Relaxed structures from a DFT study of a Ga vacancy near the interface of SiO2 on the polar faces of GaN

They can include metastable forms and reference structures, such as a clean host or a free molecule. Learned potentials proposed many of the starting structures, and made any amorphous part.

A periodic cell (Ga157H12N150O146Si66, net moment 1 μB), relaxed in HSE06:
531
Lattice="11.0371 11.4701 0 -11.9201 11.4701 0 0.483 -0.349 25.1699" pbc="T T T"
N 2.295 8.859 0.45
N -3.029 7.217 0.521
N -9.182 8.867 0.451
N -3.464 18.696 0.504
N -6.89 11.126 0.614
N 4.592 11.128 0.607
N -2.105 4.195 0.714
N 3.223 5.745 0.711
N 0.113 6.486 0.726
N -6.074 8.027 0.702
N 5.409 8.033 0.681
N -2.54 15.67 0.694
N -5.672 16.366 0.736
N 2.778 17.218 0.723
N -0.326 17.966 0.723
N -0.778 9.571 0.832
N -3.763 10.361 0.847
N 5.798 16.365 0.764
N -1.214 21.053 0.837
N -1.169 1.202 0.921
N 1.005 3.48 0.858
N 7.716 10.372 0.852
N -10.032 11.946 0.857
N 1.431 11.931 0.876
N -1.612 12.672 0.907
N -4.726 13.408 0.893
N 6.75 13.409 0.914
N 0.566 14.951 0.856
N -7.813 14.203 0.965
N 3.663 14.207 0.984
Ga -7.413 9.363 1.232
Ga 4.072 9.364 1.221
Ga -3.472 5.445 1.278
Ga 1.877 7.068 1.266
Ga -1.231 7.744 1.258
Ga -4.287 8.56 1.336
Ga 7.196 8.564 1.325
Ga -10.455 10.106 1.332
Ga 1.016 10.092 1.336
Ga -3.907 16.921 1.258
Ga 1.434 18.548 1.274
Ga -1.668 19.224 1.259
Ga 2.761 4.008 1.433
Ga -0.362 4.747 1.374
Ga 4.999 6.22 1.361
Ga -5.165 11.597 1.386
Ga 6.31 11.596 1.397
Ga -8.204 12.367 1.361
Ga 3.27 12.365 1.35
Ga -2.949 13.919 1.431
Ga 2.317 15.482 1.446
Ga -0.8 16.225 1.364
Ga 4.548 17.688 1.384
Ga 0.561 1.716 1.509
Ga -2.507 2.443 1.45
Ga -2.03 10.901 1.492
Ga 9.449 10.903 1.506
Ga 0.113 13.189 1.508
Ga -6.043 14.671 1.514
Ga 5.433 14.667 1.543
N 1.896 7.058 3.24
N -1.235 7.785 3.242
N -7.394 9.329 3.227
N 4.091 9.329 3.216
N -3.859 16.982 3.243
N -1.671 19.262 3.244
N -0.338 4.733 3.329
N -3.426 5.505 3.264
N -6.5 6.269 3.321
N 4.988 6.272 3.298
N -4.296 8.546 3.283
N 7.191 8.55 3.274
N -10.461 10.084 3.293
N 1.016 10.077 3.287
N -5.172 11.602 3.342
N -8.245 12.371 3.336
N 3.234 12.372 3.331
N -0.774 16.21 3.316
N 1.452 18.531 3.252
N 0.58 1.689 3.427
N -2.529 2.448 3.399
N 2.764 3.99 3.365
N -2.067 10.856 3.411
N 9.413 10.858 3.428
N 6.31 11.602 3.356
N 0.137 13.162 3.422
N -2.972 13.922 3.378
N -6.052 14.674 3.423
N 2.322 15.463 3.376
N 5.426 14.672 3.453
Ga 3.219 5.786 3.933
Ga 0.119 6.537 3.896
Ga -2.978 7.272 3.936
Ga -6.072 8.062 3.929
Ga 5.419 8.062 3.921
Ga -9.136 8.825 3.94
Ga 2.349 8.824 3.924
Ga -0.744 9.55 3.943
Ga -0.327 18.009 3.908
Ga -3.413 18.745 3.936
Ga -1.191 1.182 4.033
Ga 1 3.485 3.999
Ga -2.111 4.249 3.97
Ga -5.171 5.011 3.986
Ga -3.848 10.327 3.968
Ga 7.633 10.321 3.983
Ga -6.937 11.09 3.96
Ga 4.54 11.09 3.957
Ga -10.011 11.861 3.973
Ga 1.467 11.858 3.958
Ga -1.639 12.652 4.015
Ga -4.732 13.384 3.999
Ga 6.75 13.38 4.022
Ga -7.833 14.163 3.991
Ga 3.638 14.16 4.003
Ga 0.553 14.96 3.997
Ga -2.545 15.724 3.954
Ga -5.603 16.481 3.962
Ga 2.765 17.257 3.957
Ga -1.184 21.021 3.959
N 1 3.471 5.933
N -2.114 4.248 5.921
N -5.182 5.014 5.931
N 3.235 5.779 5.87
N 0.129 6.538 5.862
N -2.978 7.285 5.896
N -6.059 8.057 5.899
N 5.44 8.06 5.887
N -9.132 8.83 5.901
N 2.355 8.834 5.876
N -0.736 9.563 5.889
N -3.847 10.328 5.92
N 7.638 10.325 5.939
N -6.933 11.095 5.921
N 4.547 11.098 5.915
N -10.025 11.866 5.928
N 1.455 11.856 5.908
N -4.744 13.391 5.931
N -7.832 14.172 5.936
N 0.556 14.943 5.924
N -2.538 15.72 5.897
N -5.608 16.479 5.9
N 2.777 17.249 5.9
N -0.319 18.007 5.875
N -3.408 18.756 5.891
N -1.179 21.036 5.912
N -1.187 1.175 5.979
N -1.636 12.636 5.953
N 6.743 13.394 5.959
N 3.638 14.17 5.952
Ga 2.77 4.011 6.524
Ga -0.333 4.753 6.505
Ga 1.914 7.047 6.489
Ga -1.211 7.8 6.524
Ga -2.067 10.826 6.533
Ga -8.26 12.378 6.543
Ga 3.209 12.366 6.544
Ga 0.149 13.148 6.543
Ga -2.978 13.931 6.519
Ga -6.05 14.7 6.542
Ga 2.309 15.475 6.546
Ga -0.768 16.22 6.531
Ga 1.446 18.513 6.528
Ga 0.592 1.682 6.578
Ga -3.431 5.519 6.585
Ga 4.997 6.279 6.554
Ga 7.202 8.538 6.596
Ga -4.296 8.555 6.566
Ga -7.372 9.319 6.574
Ga 4.118 9.312 6.561
Ga 1.016 10.082 6.553
Ga 9.414 10.834 6.554
Ga -5.163 11.609 6.559
Ga 6.312 11.601 6.56
Ga 8.508 13.924 6.56
Ga 5.419 14.695 6.552
Ga -3.858 16.986 6.571
Ga 4.531 17.752 6.575
Ga -1.655 19.264 6.563
Ga 0.572 21.557 6.568
N -0.342 4.749 8.441
N 1.938 7.051 8.414
N -2.99 13.918 8.439
N 2.751 4.029 8.455
N -3.452 5.517 8.547
N 5.011 6.267 8.495
N -1.224 7.805 8.474
N -4.291 8.56 8.531
N -7.358 9.321 8.55
N 4.13 9.317 8.515
N -10.459 10.104 8.535
N 1.011 10.085 8.522
N -2.05 10.812 8.479
N 9.427 10.84 8.506
N -5.152 11.614 8.514
N 6.32 11.611 8.518
N -8.258 12.387 8.494
N 3.202 12.371 8.499
N 0.162 13.133 8.491
N 8.502 13.92 8.502
N -6.057 14.704 8.487
N 5.414 14.704 8.501
N 2.288 15.487 8.48
N -0.761 16.2 8.468
N -3.869 16.96 8.509
N 4.534 17.748 8.539
N 1.461 18.514 8.461
N -1.657 19.279 8.512
N 0.608 1.687 8.559
N 7.23 8.539 8.568
Ga 0.167 6.548 8.98
Ga -1.652 12.644 8.993
Ga -7.847 14.218 9.044
Ga 3.611 14.203 9.03
Ga 1.006 3.531 9.098
Ga -2.099 4.244 9.109
Ga 2.343 8.803 9.124
Ga 7.665 10.329 9.126
Ga -6.923 11.139 9.116
Ga 4.545 11.115 9.095
Ga 9.832 12.636 9.088
Ga -4.74 13.426 9.117
Ga 6.728 13.416 9.123
Ga -2.527 15.685 9.098
Ga -0.31 17.997 9.082
Ga 1.88 20.267 9.138
Ga 3.248 5.791 9.155
Ga -2.972 7.293 9.185
Ga -6.028 8.03 9.205
Ga 5.473 8.013 9.238
Ga -0.736 9.55 9.181
Ga -3.807 10.346 9.155
Ga -9.98 11.86 9.185
Ga 1.452 11.856 9.18
Ga 0.544 14.925 9.153
Ga -5.626 16.47 9.216
Ga 5.818 16.469 9.231
Ga 2.757 17.246 9.188
Ga -1.181 21.041 9.199
Ga -3.395 18.697 9.322
N 0.225 6.566 10.846
N -1.686 12.653 10.87
N 3.561 14.224 10.918
N -7.893 14.262 10.928
N -1.168 1.205 11.029
N -2.109 4.247 11.041
O 7.765 10.634 10.994
N -2.518 15.657 11.017
N -0.29 17.998 10.967
N 0.947 3.552 11.098
N 3.248 5.773 11.072
N 5.401 8.011 11.137
N 2.348 8.828 11.07
N -3.745 10.372 11.102
N 4.543 11.137 11.095
N -6.937 11.159 11.097
N -4.774 13.432 11.068
N 6.701 13.438 11.076
N 0.502 14.859 11.132
N 2.754 17.238 11.116
N 1.909 20.283 11.081
N -2.979 7.285 11.163
N -6.017 8.056 11.228
N -0.709 9.499 11.211
N 1.476 11.853 11.245
N -5.628 16.465 11.236
N -1.159 21.072 11.18
N -9.949 11.913 11.278
N 5.767 16.447 11.251
Ga 0.586 1.736 11.405
Ga 4.147 9.29 11.425
Ga -7.372 9.354 11.457
Ga -0.369 4.901 11.567
Ga -1.138 7.626 11.642
Ga 3.274 12.493 11.603
Ga 0 13.043 11.649
Ga 8.503 13.939 11.645
Ga -0.773 16.243 11.639
Ga -3.78 17.008 11.649
Ga 1.923 7.016 11.745
Ga -1.947 10.917 11.652
Ga -5.115 11.641 11.686
Ga 6.324 11.644 11.666
Ga -8.122 12.557 11.729
Ga -2.98 13.9 11.657
Ga -6.15 14.636 11.694
Ga 5.286 14.608 11.67
Ga -1.702 19.176 11.688
Ga 2.762 4.048 11.758
Ga -3.461 5.471 11.762
Ga 9.483 10.908 11.788
Ga 2.266 15.452 11.768
Ga 1.399 18.476 11.813
Ga 4.966 6.333 11.906
Ga -4.225 8.629 11.868
Ga 1.068 10.02 11.886
Ga 0.635 21.517 11.891
Ga 4.437 17.748 11.969
O -0.852 6.087 13.039
O -0.939 11.78 13.151
O -7.007 13.542 13.18
O 4.463 13.556 13.181
H 2.66 3.892 13.28
H 1.71 6.914 13.261
H 2.32 15.33 13.299
H 1.276 18.476 13.332
N 7.88 8.747 13.379
O -5.263 11.336 13.431
O 6.293 11.257 13.418
O -2.909 13.469 13.423
O 8.464 13.721 13.425
O -0.754 16.656 13.398
O -3.429 16.887 13.415
O -3.282 5.315 13.552
O -9.988 9.791 13.641
O 9.604 11.297 13.556
O 4.777 6.348 13.749
O -4.112 8.945 13.661
O 1.348 9.67 13.651
O 4.295 17.838 13.806
N 7.148 8.24 14.005
Si -1.869 5.627 14.232
Si -2.058 12.372 14.233
Si -2.072 16.809 14.282
Si -4.403 10.371 14.378
Si 9.081 12.583 14.366
O -2.962 11.1 14.702
Si 4.46 13.965 14.739
Si -6.916 13.894 14.786
O 3.241 8.15 14.893
Si 2.235 9.413 14.939
Si -9.112 9.465 14.941
Si 6.464 11.527 14.942
O -5.72 15.008 14.883
O 5.579 15.113 14.903
O -1.291 4.351 15.009
O -7.892 10.542 14.951
O 2.617 19.472 15.001
Si 3.971 6.7 15.089
O 3.226 10.736 15.075
Si 3.434 18.087 15.151
O -0.793 1.762 15.287
O 2.819 5.564 15.347
O -1.913 6.881 15.257
O -8.338 14.481 15.279
O -2.057 15.554 15.308
O 2.375 16.844 15.345
O -2.067 18.128 15.271
O 7.857 12.12 15.377
O 3.04 14.265 15.415
O 5.074 12.556 15.517
O -1.297 13.036 15.494
O 1.034 3.551 15.678
O -5.345 10.264 15.705
O -6.559 12.64 15.723
O 0.469 14.928 15.8
Si -0.529 3.244 15.891
Si 2.545 4.075 15.91
O 5.8 10.354 15.85
O -4.158 5.853 16.022
Si -6.737 11.049 15.97
Si 1.995 15.419 15.991
O -4.375 17.154 16.01
Si 4.366 11.065 16.128
Si -1.088 14.537 16.078
Si -5.049 15.673 16.203
Si 6.326 15.799 16.179
O 1.412 9.354 16.311
O 1.066 21.099 16.286
Si -3 6.942 16.437
Si -3.198 18.23 16.412
O 4.859 6.805 16.491
O -6.74 6.711 16.57
O 8.326 8.334 16.633
O -3.36 8.501 16.704
O 7.47 14.781 16.659
O -1.045 9.826 16.916
O -4.07 14.596 16.894
O -1.434 21.341 16.869
O -6.275 15.911 17.239
O 5.185 15.863 17.326
O -1.115 3.267 17.425
O 2.688 4.106 17.495
Si 9.038 9.51 17.495
Si -2.526 9.616 17.543
O -7.224 10.776 17.487
Si 0.048 21.085 17.504
Si 0.42 9.512 17.551
O 3.896 11.024 17.624
O -1.575 14.568 17.642
O 2.206 15.5 17.569
O 8.028 10.762 17.673
Si 5.331 5.93 17.797
O -2.389 6.409 17.837
O -3.399 10.955 17.772
Si 4.812 17.349 17.887
O -2.684 17.792 17.884
Si -2.645 3.136 17.991
Si -3.115 14.548 18.206
O 0.103 19.66 18.294
O 0.457 8.126 18.397
O 0.895 10.745 18.515
O -10.583 10.818 18.525
O 6.678 6.392 18.621
O -4.876 6.346 18.712
O 8.098 13.18 18.682
Si 2.817 4.855 18.896
O 4.125 5.82 18.869
Si 7.545 11.683 18.927
O -2.176 9.113 19.045
Si -7.07 11.251 19.025
Si 2.274 16.307 18.952
O 3.618 17.219 18.96
O -2.509 20.599 19.027
O -3.09 4.278 19.064
Si -3.331 5.89 19.053
Si -3.948 11.711 19.117
O 5.947 11.653 19.057
O -3.389 13.216 19.058
O 0.996 17.273 19.149
Si -3.731 17.382 19.059
O 1.519 5.776 19.192
Si 4.377 11.348 19.161
O -5.535 11.674 19.229
O -3.541 15.777 19.186
O -7.948 12.593 19.263
O 3.621 12.726 19.495
Si 1.001 7.236 19.638
Si 0.537 18.765 19.576
O 2.955 3.64 19.931
O -7.501 10.013 19.999
Si 0.709 11.287 20.043
O 2.355 15.14 20.048
O 3.987 10.056 20.063
Si -10.741 11.332 20.059
O 1.651 1.392 20.298
O 2.273 8.009 20.269
Si 9.434 10.082 20.348
O 8.131 11.034 20.292
O 1.173 12.822 20.277
Si -8.783 13.551 20.276
O 1.814 19.474 20.258
O -2.839 6.531 20.443
Si -2.07 10.017 20.388
O -3.382 10.947 20.436
O -0.832 11.056 20.433
Si 2.605 13.599 20.415
O -3.317 18.096 20.439
O 10.67 11.112 20.459
O -0.698 18.598 20.631
O -0.212 7.002 20.705
Si -8.643 9.347 20.945
Si 2.826 9.35 20.976
O -9.844 10.425 21.042
O 1.617 10.415 21.049
Si -1.685 7.27 21.311
Si -2.155 18.833 21.288
O -1.925 8.862 21.486
O -2.434 20.421 21.482
O -7.949 13.644 21.651
O 3.359 13.705 21.834
O 4.912 11.571 22.325
O -6.573 11.507 22.353
O -8.248 8.927 22.468
O 3.217 8.943 22.496
O -1.842 6.703 22.841
Si -7.09 12.947 22.805
O -2.275 18.236 22.813
Si 4.346 12.966 22.862
O -5.741 8.962 23.42
O 5.711 8.977 23.4
O 4.934 4.503 23.489
O 1.121 7.633 23.531
O 4.497 16 23.491
O -0.862 16.086 23.538
O 0.684 19.126 23.528
O -1.7 2.23 23.633
O -0.417 4.58 23.557
O 2.338 5.046 23.559
O 6.971 6.583 23.649
O -5.887 13.722 23.569
O -2.116 13.717 23.607
O 5.55 13.738 23.622
O -3.555 15.888 23.63
O 1.894 16.524 23.567
O -3.123 4.402 23.651
O -4.51 6.572 23.675
O 0.691 12.652 23.749
O 1.118 1.187 23.75
O 4.273 6.928 23.807
O -3.142 8.639 23.823
Si 2.274 8.693 23.814
O 8.305 8.653 23.832
Ga -5.878 10.7 23.793
O -1.574 10.664 23.831
Ga 5.595 10.72 23.769
O 9.903 10.661 23.842
O -4.134 11.223 23.821
O 7.34 11.232 23.812
O 3.82 18.41 23.826
Si 1.852 20.175 23.794
Ga 0.769 5.881 23.939
O -9.82 10.208 23.883
O 1.609 10.185 23.9
O -8.228 12.52 23.948
Ga 0.329 17.376 23.936
Si -3.397 18.539 23.937
Si -2.957 7.055 23.955
O 3.275 12.427 24.017
Si -2.124 15.253 24.041
Ga -5.314 15.483 23.956
Ga 6.154 15.496 23.989
Ga -0.624 0.897 24.119
Si -1.692 3.767 24.062
Si 3.785 5.395 24.086
Si -5.747 7.568 24.105
Si 5.734 7.578 24.083
Ga -1.062 12.372 24.105
Si 3.338 16.874 24.097
Si -3.034 10.171 24.252
Si 8.438 10.181 24.256
Si 1.856 11.725 24.296
Si -9.605 11.756 24.27
H 1.492 3.072 25.007
H -0.343 9.344 24.988
H -4.272 13.019 25.04
H 1.062 14.545 25.005
H -0.786 20.829 24.992
H 7.206 13.028 25.06
H -7.255 13.866 25.121
H 4.249 13.885 25.142
